Calculated properties

MACE-MPA-0+D3(BJ) (machine-learned potential) predicts that epsilon-indium monoselenide has a lowest optical phonon at the zone centre (negative if imaginary) of 17.01 cm⁻¹.